With vdW-DF-cx, we obtain for NaLiTaNbO6 [R3] (+1.5% biaxial strain in the (0001) plane) a mean electron mass of 0.99 electron masses.
Calculations on Hf<sub>2</sub>Sr<sub>3</sub>O<sub>7</sub> [I4/mmm, #139] (lattice parameters set to Sr<sub>3</sub>Ti<sub>2</sub>O<sub>7</sub> values) with DFT-PBEsol yield a mean electron mass of 0.44 electron masses.
With vdW-DF2, we obtain for HfTiSr<sub>2</sub>O<sub>6</sub> [I4/m, #87] (remark: doubtful) a mean electron mass of 0.80 electron masses.
Calculations on Zn<sub>5</sub>MgO<sub>6</sub> [P3m1, #156] with vdW-DF (remark: doubtful: the differences between the cells may be largely numerical noise or rounding) yield a mean electron mass of 0.22 electron masses.
Calculations on Na2LaLuS4 [C2/m] with DFT-r2SCAN (remark: doubtful) yield a mean electron mass of 0.62 electron masses.
With rev-vdW-DF2, we obtain for CdPbSSe [P6<sub>3</sub>mc, #186] a mean electron mass of 0.29 electron masses.
Calculations on Cu<sub>4</sub>ClI<sub>3</sub> [Cm, #8] (shear strain of +3.6% between the [001] and [010] directions) with DFT-PBEsol yield a mean electron mass of 0.18 electron masses.
With DFT (LDA), we obtain for a freestanding sheet of copper(I) chloride a mean electron mass of 0.48 electron masses.
With AM05, we obtain for CoAlO3 [R-3] (at 3 GPa) a mean electron mass of 1.68 electron masses.
Calculations on AlGaN<sub>2</sub> [P3m1, #156] with DFT-PBE yield a mean electron mass of 0.23 electron masses.
With DFT (LDA), we obtain for a sheet of MoS2 a mean electron mass of 0.45 electron masses.
With DFT-PBEsol, we obtain for a freestanding sheet of platinum disulfide a mean electron mass of 0.38 electron masses.
With LAK, we obtain for Al<sub>3</sub>In<sub>2</sub>Sb<sub>2</sub>As<sub>3</sub> [R3m, #160] a mean electron mass of 0.10 electron masses.
Calculations on a freestanding sheet of Bi<sub>2</sub>Sb<sub>4</sub>Se<sub>6</sub>Te<sub>3</sub> (in-plane ε<sub>xx</sub> = ε<sub>yy</sub> = +1.2%) with DFT-PBE yield a mean electron mass of 0.10 electron masses.
Calculations on HfGeO4 [P-4m2] with BLYP yield a mean electron mass of 0.25 electron masses.
With DFT-PBE, we obtain for ZnCd<sub>3</sub>Se<sub>4</sub> [P3m1, #156] (shear strain of +1.5% between the [11-20] and [1-100] directions) a mean electron mass of 0.06 electron masses.